MgZnO2 [I41/amd], -0.75% biaxial strain in the (001) plane / r2SCAN / lattice strain perpendicular to the (001) planes: 0.744 %
kesterite-type SnZnCu2S4, biaxially strained by +3.6% in the (001) plane / r2SCAN / lattice strain perpendicular to the (001) planes: -4.540 %
PbSe2 [I4/mcm], +1.5% biaxial strain in the (001) plane / r2SCAN / lattice strain perpendicular to the (001) planes: -1.314 %
La3ZnIn2 [P4/mmm], +2.25% biaxial strain in the (001) plane / r2SCAN / lattice strain perpendicular to the (001) planes: -2.648 %
CuZn2 [P4/nmm], biaxially strained by -2.4% in the (001) plane / r2SCAN / lattice strain perpendicular to the (001) planes: 5.019 %
MgZr2ScN [P4/mmm], biaxially strained by +1.6% in the (001) plane / r2SCAN / lattice strain perpendicular to the (001) planes: -0.964 %
SnHgCu2S4 [I-42m], biaxially strained by +1.5% in the (001) plane / r2SCAN / lattice strain perpendicular to the (001) planes: -2.013 %
VCrNi8 [P4/m], +2.4% biaxial strain in the (001) plane / r2SCAN / lattice strain perpendicular to the (001) planes: -3.096 %